DFT results

Formula	Space group	Case	Functional	Remark	Result
otherwise uncovered Si₀.₅Ge₀.₅(001)-2×1, commensurate with the silicon lattice at −2.0% strain	-	reaction SiCl2* → SiCl* + Cl* (decomposition of an adsorbed fragment; the group's Cl moves to a surface Ge atom that is bonded to its site) bridging neighbouring atoms of two dimers in one row (Si and Si), slab model with a 2.36 nm² lateral cell	RPBE//r²SCAN+rVV10	r2SCAN+rVV10 missed its lab check on barriers; one random arrangement of the alloy; the reference surface relaxed to a lower form	activation barrier 0.65 eV; reverse barrier 0.32 eV
ruthenium monosilicide (RuSi)	Pm3̄m	randomly placed Si atoms on Ru sites, 6% of Ru sites, equivalent to 2.8 per 100 total lattice sites	r²SCAN on PBEsol geometries	-	density of states at the Fermi level 0.21 states/(eV atom)